Simulation summary

According to PET-OMat-S (machine-learned potential), V5Au7 in C2/m has a volume of 16 Å³/atom.
According to BEEF-vdW, YNi3Al2 in Cmmm has a volume of 15 Å³/atom.